Simulation summary

the reaction H2* → 2 H* on Ru(10-15) precovered with 2.4 PhEt per nm², 1.69 nm² cell, PhEt: ethylbenzene
functional: optB88-vdW//rev-vdW-DF2
remark: not checked against measurements; an adsorbed state may be short-lived; it may split as it lands
reaction energy (each species adsorbed separately): -1.05 eV